Computed values

## cubic RuFe (Pm-3m, No. 221)
vdW-DF2 results
remark: doubtful: it includes the strain energy of another functional's geometry
E_form: 0.18 eV per atom

## rhombohedral In2Al3Sb2As3 (R3m, No. 160)
DFT (r2SCAN) results
E_form: -0.36 eV per atom

## trigonal Si3Ge2Sn (P3m1, No. 156)
r²SCAN+rVV10 results
remark: doubtful: it includes the strain energy of another functional's geometry
E_form: 0.10 eV per atom

## monoclinic SnGe8Si (Cm, No. 8)
DFT (PBE) results
remark: doubtful: it includes the strain energy of another functional's geometry
E_form: 0.04 eV per atom

## NbSTe (P-6m2)
optB88-vdW results
remark: doubtful: it includes the strain energy of another functional's geometry
E_form: -0.73 eV per atom

## ZrTi2N3 (Cmmm)
MS2 results
remark: doubtful: it includes the strain energy of another functional's geometry
E_form: -1.79 eV per atom

## trigonal Na2InScO4 (P-3m1, No. 164)
DFT (PBEsol) results
E_form: -2.07 eV per atom

## tetragonal SnIn2SiO6 (I4/m, No. 87)
DFT (LDA) results
E_form: -1.80 eV per atom

## orthorhombic RuCu4Al7 (Pmmm, No. 47)
MACE-MPA-0 (machine-learned potential) results
E_form: -0.15 eV per atom

## monoclinic ZrTa3C4 (C2/m, No. 12)
DFT (r2SCAN) results
E_form: -0.82 eV per atom

## orthorhombic Zr2NbRu3Si3 (Amm2, No. 38)
revTPSS results
remark: doubtful: it includes the strain energy of another functional's geometry
E_form: -0.92 eV per atom

## orthorhombic W4Ni3 (Fmm2, No. 42)
PET-OMat-S (machine-learned potential) results
E_form: 0.10 eV per atom

## trigonal NaAgCl2 (P-3m1, No. 164)
DFT (r2SCAN) results
E_form: -1.35 eV per atom

## triclinic Tl2VI6O18 (P-1, No. 2)
PBE+U results
E_form: -1.06 eV per atom

## tetragonal SrCaZr2O6 (P4/mmm, No. 123)
DFT (r2SCAN) results
remark: doubtful: it includes the strain energy of another functional's geometry
E_form: -3.52 eV per atom

## tetragonal NiO (P42/mmc, No. 131)
revPBE results
remark: doubtful: it includes the strain energy of another functional's geometry
E_form: -0.67 eV per atom
expt.: NiO (rock salt, Fm-3m): formation enthalpy -240 kJ/mol, or -1.24 eV/atom

## orthorhombic Cd2SSe (Pmc21, No. 26)
DFT (PBEsol) results
E_form: -0.59 eV per atom

## monoclinic GeSiO4 (Cc, No. 9)
PBEsol+D3 results
remark: doubtful: it includes the strain energy of another functional's geometry
E_form: -2.08 eV per atom

## tetragonal CuAlO2 (P4mm, No. 99)
DFT (PBEsol) results
E_form: -1.31 eV per atom

## orthorhombic Ag2Cu2Al (Immm, No. 71)
DFT (PBE) results
E_form: 0.01 eV per atom

## monoclinic FePtNi2 (C2/m, No. 12)
optB86b-vdW results
remark: doubtful: it includes the strain energy of another functional's geometry
E_form: -0.06 eV per atom

## hexagonal PbGe2 (P-6m2, No. 187)
RPBE results
remark: doubtful: it includes the strain energy of another functional's geometry
E_form: 0.23 eV per atom

## NiBNP (P-6m2)
DFT (LDA) results
E_form: 0.37 eV per atom

## orthorhombic In4P3As (Amm2, No. 38)
DFT (PBEsol) results
E_form: -0.20 eV per atom

## rhombohedral Al2Sc3N5 (R-3m, No. 166)
DFT (PBEsol) results
E_form: -1.74 eV per atom

## hexagonal Tb2Fe9Ni3As7 (P-6, No. 174)
DFT (PBE) results
E_form: -0.38 eV per atom

## Ba2FeNbO6 (P4/mmm)
DFT (r2SCAN) results
remark: not the ground state; doubtful: it includes the strain energy of another functional's geometry
E_form: -2.79 eV per atom

## tetragonal MnAuSb (P4/nmm, No. 129)
DFT (LDA) results
E_form: 0.34 eV per atom

## MoSeTe (P-3m1)
PBE+D3(BJ) results
E_form: -0.45 eV per atom

## rhombohedral HgZnSTe (R3m, No. 160)
DFT (r2SCAN) results
E_form: -0.36 eV per atom

## orthorhombic MoFeB (Fmmm, No. 69)
PET-OMat-S (machine-learned potential) results
E_form: -0.18 eV per atom

## orthorhombic PbCaZr2O6 (Cmmm, No. 65)
MACE-MPA-0 (machine-learned potential) results
E_form: -2.95 eV per atom